Ir(cod)Cp adsorbed on Ir(211) precovered with 7.7 O per nm² (1.82 nm² cell, cod: 1,5-cyclooctadiene) was studied in optB88-vdW//rev-vdW-DF2 (remark: the same calculation in rev-vdW-DF2 missed its lab check on clean surfaces; it binds differently on the clean surface), where its shift in adsorption energy vs. the clean surface (positive if weaker) equals 1.77 eV. Within optB88-vdW//rev-vdW-DF2, MoCp2Cl2 adsorbed on Mo(110) precovered with 11.4 Si per nm² (1.75 nm² cell) (remark: the same calculation in rev-vdW-DF2 missed its lab check on clean surfaces; the surface itself rearranges; an adsorbed state may be short-lived; it may split as it lands; the clean surface was searched harder than the layer; it binds differently on the clean surface) is found to have a shift in adsorption energy vs. the clean surface (positive if weaker) of 1.84 eV. Within optB88-vdW//rev-vdW-DF2, N2 adsorbed on Ru(0001) precovered with 3.1 Me-amd per nm² (1.59 nm² cell, Me-amd: N,N'-dimethylacetamidinate) (remark: the same calculation in rev-vdW-DF2 missed its lab check on clean surfaces; the clean surface's cell may differ in width) is found to have a shift in adsorption energy vs. the clean surface (positive if weaker) of -0.04 eV. CH2CH2OH on Cp-precovered Rh(111) (1.9 Cp/nm²) (1.57 nm² cell) was studied in rev-vdW-DF2 (remark: this method missed its lab check on clean surfaces; the clean surface's cell may differ in width), where its shift in adsorption energy vs. the clean surface (positive if weaker) equals 0.14 eV.